Relaxed structures from a DFT study of Sc on Hf's site next to Ta on Hf's site in HfZrO4 (Pc); polar orthorhombic phase, Hf and Zr in alternate (001) planes

They can include metastable forms, forms that only their symmetry keeps from distorting, and reference structures, such as a clean host or a free molecule. Many lattices were held, and may come from another functional. Learned potentials proposed many of the starting structures, and made any amorphous part.

A supercell with the defect (22 Hf, 96 O, 1 Sc, 1 Ta and 24 Zr atoms, charge +1, net moment 1 μB), relaxed in HSE06:
144
Lattice="-5.2731 -10.1022 5.0861 -5.25 5.0511 -10.1482 5.2808 -5.0511 -10.1641" pbc="T T T"
Zr -0.1 -1.187 -17.782
O -1.399 -4.868 -16.483
O -1.389 0.168 -16.523
O -0.701 -2.204 -15.973
Hf -2.424 -1.195 -15.257
Hf -2.432 -6.22 -15.21
Hf 0.197 -3.878 -15.232
O -3.816 -5.229 -13.959
O -1.182 -4.875 -13.968
O -3.813 -0.202 -13.992
O -1.183 0.17 -13.991
O -4.58 -7.931 -13.516
O -1.927 -7.22 -13.413
O -4.55 -2.873 -13.434
O 0.721 -2.868 -13.43
O -1.913 -2.182 -13.445
Zr -2.756 1.14 -12.78
Zr -2.761 -8.922 -12.69
Zr -5.408 -6.236 -12.682
Zr -0.138 -6.239 -12.687
Zr -2.772 -3.863 -12.684
Zr 2.487 -3.867 -12.695
Zr -0.141 -1.192 -12.69
O -4.025 -10.283 -11.414
O -1.406 -9.918 -11.398
O -4.037 -5.228 -11.409
O 1.243 -5.232 -11.417
O -1.399 -4.865 -11.407
O 3.888 -4.862 -11.401
O -4.039 -0.142 -11.418
O -1.445 0.197 -11.418
O -3.364 -7.886 -10.914
O -5.986 -7.265 -10.899
O -0.705 -7.249 -10.877
O 1.925 -2.85 -10.884
O -3.358 -2.84 -10.888
O -5.98 -2.196 -10.854
O -0.714 -2.196 -10.883
O -3.38 2.272 -10.909
Hf -5.062 -8.92 -10.151
Hf 0.192 -8.921 -10.153
Hf 2.832 -6.222 -10.155
Hf 0.192 -3.876 -10.151
Hf -2.437 -11.281 -10.14
Hf -2.443 -6.228 -10.15
Hf -5.075 -3.883 -10.139
Hf -2.446 -1.181 -10.146
Hf -5.131 1.107 -10.109
O 4.148 -4.837 -8.951
O -3.816 -10.28 -8.886
O -1.175 -9.923 -8.886
O -3.814 -5.225 -8.889
O 1.484 -5.218 -8.904
O -6.461 -4.889 -8.889
O -1.173 -4.884 -8.886
O -3.825 -0.175 -8.896
O -6.469 0.159 -8.861
O -1.191 0.174 -8.893
O -4.546 -7.922 -8.361
O 0.726 -7.917 -8.361
O -7.179 -7.257 -8.378
O -1.922 -7.246 -8.362
O 3.363 -7.218 -8.376
O 0.706 -2.871 -8.355
O -1.925 -2.187 -8.355
O -1.914 -12.278 -8.325
O -4.56 -2.876 -8.339
O -7.2 -2.189 -8.32
O -4.553 2.168 -8.349
Zr -0.133 -11.287 -7.636
Zr -2.783 -8.922 -7.594
Zr 2.485 -8.91 -7.612
Zr -5.433 -6.249 -7.586
Zr -0.151 -6.249 -7.61
Zr -8.032 -3.884 -7.59
Zr -2.782 -3.873 -7.604
Zr 2.48 -3.851 -7.601
Zr -5.415 -1.206 -7.574
Zr -0.156 -1.187 -7.608
Zr -2.777 1.198 -7.598
O -4.067 -10.278 -6.326
O 1.22 -10.308 -6.332
O -1.414 -9.994 -6.328
O -4.034 -5.25 -6.326
O 1.217 -5.238 -6.349
O -9.387 -5.14 -6.318
O -1.408 -4.879 -6.325
O -6.639 -4.826 -6.336
O -4.044 -0.184 -6.327
O -1.407 0.177 -6.33
O -0.681 -12.415 -5.751
O -3.36 -7.911 -5.795
O 1.906 -7.915 -5.816
O -6.026 -7.281 -5.816
O -0.736 -7.281 -5.82
O -3.359 -2.852 -5.798
O 1.906 -2.868 -5.797
O -5.998 -2.192 -5.772
O -0.725 -2.204 -5.791
O -3.35 2.195 -5.783
O -8.642 -2.89 -5.724
Ta 0.205 -13.986 -5.084
Hf -5.1 -8.914 -5.064
Hf 0.178 -8.938 -5.07
Hf -2.455 -6.235 -5.066
Hf -5.078 -3.882 -5.069
Hf 0.17 -3.888 -5.081
Hf -2.455 -1.177 -5.069
Hf -2.479 -11.285 -5.047
Sc -7.63 -6.125 -4.984
O -3.83 -10.289 -3.809
O -1.196 -9.933 -3.813
O -9.115 -5.178 -3.818
O -3.827 -5.233 -3.806
O -1.191 -4.879 -3.801
O -6.438 -4.839 -3.769
O -3.829 -0.177 -3.808
O -1.201 0.185 -3.808
O -1.945 -12.269 -3.257
O -4.558 -7.924 -3.27
O -1.925 -7.238 -3.27
O -4.551 -2.864 -3.263
O 0.72 -2.882 -3.263
O -1.921 -2.174 -3.259
O -7.182 -7.231 -3.214
Zr -0.156 -1.183 -2.559
Zr -2.793 -8.92 -2.531
Zr -0.157 -6.25 -2.522
Zr -5.428 -6.244 -2.512
Zr -2.79 -3.871 -2.531
O -1.41 -9.923 -1.262
O -4.047 -10.291 -1.248
O -4.05 -5.225 -1.243
O -1.429 -4.882 -1.238
O -3.361 -7.914 -0.72
O -5.982 -7.246 -0.683
O -3.326 -2.849 -0.712
O -0.631 -2.215 -0.73
Hf -2.454 -11.282 -0.003
Hf -5.089 -8.929 0.018
Hf -2.474 -6.248 0.017
O -3.835 -10.3 1.285
O -3.84 -5.234 1.279
O -4.559 -7.923 1.809
